Within r2SCAN+rVV10, the band of the O-H stretch of hydrogen-bonded OH bonded to Si (the lower in wavenumber of 2 such; one mode per cell) at the reacting site after the step O-H* + HfCp(NMe2)3 → O-Hf(C5H5)(NMe2)2* + HNMe2 on OH-terminated α-cristobalite SiO2(101) with 4.9 single Si-OH groups per nm² (1.6 nm² cell) (remark: not checked against measurements; the product may have lower forms) is found to have an infrared intensity (per cell, field normal to the surface) of 860 km/mol.

The band of the antisymmetric N-H stretch of weakly hydrogen-bonded NH2 bonded to Si (one mode per cell) at the reacting site after the step N-H* + SiMe2(NMe2)2 → N-SiMe2(NMe2)* + HNMe2 on (0001)-oriented β-Si3N4 with 6.0 NH2 and 6.0 NH surface species per nm² (1.5 nm² cell) was studied in DFT (PBEsol) (remark: not checked against measurements; the product may have lower forms; rough, from few k-points), where its infrared intensity (per cell, summed over both in-plane directions) equals 190 km/mol.

Within DFT (PBEsol), the band of the Si-Si stretch of SiH2 bonded to two Si (mixed with the Si-Si stretch of SiH3 bonded to Si; motion of the slab's own bonds; one mode per cell) at the reacting site after the step Si2H6(g) → Si2H5* + H* (at an adatom and the nearest rest atom (bare Si and bare Si)) on clean Si(111)-2×2 with adatoms (1.5 nm² cell) (remark: not checked against measurements; the product may have lower forms; rough, from few k-points) is found to have an infrared intensity (per cell, summed over both in-plane directions) of 10 km/mol.

The band of the bend of OH bonded to two Al (the 4th highest in wavenumber of 5 such; one mode per cell) at the reacting site after the step O-H* + MoCl5 → O-MoCl4* + HCl on α-Al2O3(0001) (hydroxylated, bridging OH: 15.3 nm⁻²) (1.4 nm² cell) was studied in r2SCAN+rVV10 (remark: not checked against measurements; the product may have lower forms), where its infrared intensity (per cell, field normal to the surface) equals 37 km/mol.

Within rev-vdW-DF2, the band of the Hf-Cl stretch of Cl bonded to Hf (mixed with the skeletal bend at Hf bonded to three Cl and three O; skeletal bend at Hf bonded to Cl and six O; one mode per cell) at the reacting site before the step O-HfCl3* + H2O → O-HfCl2(OH)* + HCl (earlier: HfCl4 binds at O-H and loses Cl as HCl) on hydroxylated (-111)-oriented monoclinic HfO2 surface with 2.3 × 10¹⁴ terminal and 2.3 × 10¹⁴ bridging OH per cm² (1.3 nm² cell) (remark: not checked against measurements; less sure, as it couples to atoms that were held) is found to have an infrared intensity (per cell, field normal to the surface) of 15 km/mol.

The band of the umbrella of SiH3 bonded to Ge (one mode per cell) at the reacting site before the step SiH3* → SiH* + H2(g) (at two bonded surface atoms (Ge-SiH3 and Ge-H)) on otherwise H-passivated (110) surface of Ge (1.4 nm² cell) was studied in DFT (PBEsol) (remark: not checked against measurements), where its infrared intensity (per cell, field normal to the surface) equals 84 km/mol.

The band of the N-H stretch of NH bonded to Al and N (one mode per cell) at the reacting site after the step N2H4(g) → N2H3* + H* (at two bonded surface atoms (bare Al and bare N)) on clean AlN(10-10) (1.2 nm² cell) was studied in DFT (PBEsol) (remark: not checked against measurements; the product may have lower forms), where its infrared intensity (per cell, field normal to the surface) equals 0.3 km/mol.

Within DFT (PBEsol), the band of the bend of SiH bonded to three Ge (2 modes per cell) at the reacting site after the step Si-H* + Hf(NMe2)4 → Si-Hf(NMe2)3* + HNMe2 on hydrogen-terminated Si0.5Ge0.5(100) (2×1 reconstruction, one hydrogen atom at each end of every dimer) (1.2 nm² cell) (remark: not checked against measurements; one random arrangement of the alloy; the product may have lower forms; rough, from few k-points) is found to have an infrared intensity (per cell, summed over both in-plane directions) of 940 km/mol.

Within r2SCAN+rVV10, the band of the symmetric C-H stretch of CH3 bonded to O (one mode per cell) at the reacting site before the step OMe* + H* → MeOH (earlier: MeOH dissociates at a bond to H) on clean Ru(0001) (1.0 nm² cell) (remark: not checked against measurements) is found to have an infrared intensity (per cell, field normal to the surface) of 12 km/mol.

Within r2SCAN+rVV10, the band of the symmetric Si-H stretch of SiH2 bonded to Si (one mode per cell) at the reacting site after the step Si2H6(g) → Si2H5* + H* (at the two atoms of one dimer (bare Si and bare Si)) on clean Si0.75Ge0.25(001)-2×1 (2.4 nm² cell) (remark: not checked against measurements; this method's intensities are noisy on Si and Ge, and weak ones by twofold or more; the product may have lower forms) is found to have an infrared intensity (per cell, field normal to the surface) of 4.9 km/mol.

Within r2SCAN+rVV10, the band of the bend of OH bonded to three In (the lower in wavenumber of 2 such; 3 modes per cell) on hydroxylated bixbyite-phase In2O3(111) with 3.4 × 10¹⁴ bridging OH per cm² (1.8 nm² cell) (remark: not checked against measurements) is found to have an infrared intensity (per cell, field normal to the surface) of 6.1 km/mol.